DFT results

[r2SCAN meta-GGA] VMo3 in Fm-3m: degree of elongation of the equilibrium particle shape = 1, degree of flatness of the equilibrium particle shape = 1, relative area of the most exposed facet family in the Wulff construction = 48 %, Wulff-averaged surface energy = 3.19 J m-2, energy of formation for a particle 5 nanometres in size = 0.265 eV/atom, sphericity of the Wulff shape = 0.97
[r2SCAN meta-GGA] MgZn2-type ZrRu2, (20-23) facet: γ_surf = 2.63 J m-2
[r2SCAN meta-GGA] moganite (silicon(IV) oxide): net magnetic moment μ = 0.00 μB/atom
[RPBE against the same mixture relaxed again] ScNi2Al in Fm-3m, compare: mixture: RPBE formation energy with respect to the mixture of competing phases = -5 meV per atom
[r2SCAN meta-GGA] cubic Laves phase PuNi2: density = 13.46 g/cm^3, decomposition energy ΔE_d (compound minus competing phases) = -66 meV per atom, cohesive energy E_c = 4.49 eV/atom, Fermi-level density of states = 0.51 per eV per atom [measured: density = 13.1 g/cm³ (Cu2Mg type, X-ray)]
[RPBE] Zr6NiAl2 in P-62m, (11-20) facet: H adsorption energy (RPBE) = -1.099 eV
[r2SCAN meta-GGA] Ir3Si2 in Pnma, (302) surface (remark: perhaps lowered by a distortion): γ_surf = 1.83 J m-2
[r2SCANh] NaInTe2 in I4/mcm: computed band gap = 1.53 eV
[r2SCAN meta-GGA] Zr7N8 in P-1, dilute P solute: P solution enthalpy = 1.47 eV, phosphorus solution energy E_sol at saturation = 1.65 eV, volume change per P solute atom = 9.9 Å³
[r2SCAN+rVV10] ordered HgGeAs1.5P0.5 in C2: degree of flatness of the equilibrium particle shape = 1.04, relative area of the most exposed facet family in the Wulff construction = 19 %
[r2SCAN+rVV10] Hg6Tl in P4/mmm: formation energy per atom = 0.02 eV/atom
[r2SCAN meta-GGA] SrCu4Sn2 in I4/mcm: density = 7.43 g/cm^3, decomposition energy ΔE_d (compound minus competing phases) = 34 meV per atom, cohesive energy E_c = 3.65 eV/atom, Fermi-level density of states = 0.29 per eV per atom
[r2SCAN+U] Ca12YFe3Al4Zr8Si4O48 in C2: formation energy per atom = -3.40 eV/atom
[r2SCAN+rVV10] In15TcSe16S8 in P1: formation energy per atom = -0.56 eV/atom
[r2SCAN+U+rVV10] Mn2Sb3O6Br in P2/c: formation energy per atom = -1.62 eV/atom
[r2SCAN meta-GGA] Ba4FePaO8 in Cmmm: formation energy per atom = -3.00 eV/atom
[r2SCAN meta-GGA] defect chalcopyrite CdGa2S4 in I-4, neutral Cd vacancy, Cd-rich: energy of formation = 4.11 eV
[the study of a defect (r2SCAN, against HSE06's band edges)] K2NiF4-type calcium orthosilicate, interstitial O: energy of formation of the defect with the Fermi energy at the gap centre, in the growth limit that favours it = 2.81 eV, interstitial formation energy at mid-gap (elemental reference) = 1.71 eV
[r2SCAN meta-GGA] Pr2Pd21P6 in Fm-3m (remark: 4f moments left out): net magnetic moment μ = 0.00 μB/atom
[r2SCAN+rVV10] zinc-blende GaSb in F-43m, (110) surface: ionization energy (IE) calculated with a semilocal XC functional = 4.65 eV, electron affinity (semilocal DFT) = 4.13 eV [measured: ionisation energy = 4.79 eV (single crystal, (110) face, 1x1 surface), electron affinity = 4.06 eV (single crystal, (110) face, photoelectric threshold minus gap)]
[r2SCAN meta-GGA] La5Au2 in C2/c: shear modulus = 13 GPa, Young's modulus of elasticity = 35 GPa
[HSE06 hybrid DFT] NaScSnO4 in Pmc21: computed band gap = 4.56 eV
[r2SCAN meta-GGA] Li3Zn2Ga9 in Immm: bulk modulus B_0 = 57 GPa
[G0W0 from r2SCAN] tuite (tricalcium orthophosphate): computed G₀W₀ gap = 9.00 eV
[r2SCAN meta-GGA] Ba16YZr7O32 in P4/mmm: volume = 17.1 Å^3/atom
[r2SCAN meta-GGA] La3Nb8O24 in C2/m: net magnetic moment μ = 0.00 μB/atom
[HSE06 hybrid DFT] Cs12Hg11GeSb12Se36 in Cm: computed band gap = 1.75 eV
[r2SCAN+U] Ca8MgZnFe6Si16O48 in C2 (remark: the magnetic order is undecided): largest site-resolved magnetic moment = 3.48 μB, saturation magnetization = 0.10 T, energy of the lowest non-ferromagnetic order relative to the ferromagnetic state = -1 meV per magnetic atom
[the study of adsorption in HSE06 (starting from r2SCAN+rVV10's structures)] YCu2Ga3 in C2/m, (11-3) facet: hybrid-DFT (HSE06) adsorption energy for *H = -0.423 eV
[r2SCAN meta-GGA] Au2C3S3 in C2/m: density = 6.14 g/cm^3, decomposition energy ΔE_d (compound minus competing phases) = 188 meV per atom, cohesive energy E_c = 4.69 eV/atom, Fermi-level density of states = 0.01 per eV per atom
[r2SCAN+rVV10] As2OS2 in P4/nmm: formation energy per atom = -0.30 eV/atom
[r2SCAN meta-GGA] La2Ni2Ag in Cmmm: formation energy per atom = -0.30 eV/atom